DFT results

GGA-PBEsol run on Mn-Fe-Pd-Ni compound MnFe5PdNi3 [P4mm, no. 99] (remark: doubtful) finished: electronic DOS in a window of about ±0.4 eV centered on the Fermi energy = 0.925 states/eV per atom, spin polarisation near the Fermi level = -17.51 %, shear modulus (VRH average) = 106.5 GPa, E_Hill = 271.6 GPa, c11 = 404.7 GPa, c12 = 48.91 GPa
r2SCAN-L run on In7N6As [P1, no. 1], neutral V_In (site 5 of 7), 28 atoms per supercell finished: electronic DOS in a window of about ±0.4 eV centered on the Fermi energy = 0.259 states/eV per atom
r2SCAN-L run on La-Au-Zn compound LaAu2Zn2 [I4/mmm, no. 139], neutral V_Au, 25 atoms per supercell finished: electronic DOS in a window of about ±0.4 eV centered on the Fermi energy = 0.581 states/eV per atom
optB88-vdW run on Nb5Si3 (pentaniobium trisilicide) [Fmmm, no. 69], Ti_Nb (11-fold site), substitution level 1/20 finished: electronic DOS in a window of about ±0.4 eV centered on the Fermi energy = 0.411 states/eV per atom
rVV10 run on tantalum tungsten vanadium sulfide (Ta2WVS8) [P-6m2, no. 187] (remark: doubtful) finished: electronic DOS in a window of about ±0.4 eV centered on the Fermi energy = 0.437 states/eV per atom
r²SCAN run on Ca-Ir-Bi compound Ca5Ir2Bi [Fmmm, no. 69] finished: electronic DOS in a window of about ±0.4 eV centered on the Fermi energy = 0.414 states/eV per atom
GGA-PBEsol run on Ag-Au-Ga compound Ag3AuGa3 [Amm2, no. 38] finished: electronic DOS in a window of about ±0.4 eV centered on the Fermi energy = 0.352 states/eV per atom
GGA-PBEsol run on Th3P4-type La3Te4 finished: electronic DOS in a window of about ±0.4 eV centered on the Fermi energy = 0.759 states/eV per atom
GGA-PBEsol run on BaAlP2O8 [P-3m1, no. 164] finished: electronic DOS in a window of about ±0.4 eV centered on the Fermi energy = 0.501 states/eV per atom, shear modulus (VRH average) = 45.15 GPa, E_Hill = 114.4 GPa, c11 = 197.7 GPa, c12 = 87.33 GPa, c13 = 39.40 GPa
r2SCAN+SOC run on Ge10SiC [Cm, no. 8] finished: electronic DOS in a window of about ±0.4 eV centered on the Fermi energy = 0.078 states/eV per atom
r2SCAN+D3(BJ) run on zirconium tantalum platinum selenide (ZrTa2Pt2Se10) [P3m1, no. 156], neutral V_Ta (site 2 of 2), 45 atoms per supercell finished: electronic DOS in a window of about ±0.4 eV centered on the Fermi energy = 0.296 states/eV per atom
r²SCAN run on Ni3B (trinickel boride) [Cmcm, no. 63], Zn_Ni (14-fold site), substitution level 1/18 finished: electronic DOS in a window of about ±0.4 eV centered on the Fermi energy = 0.729 states/eV per atom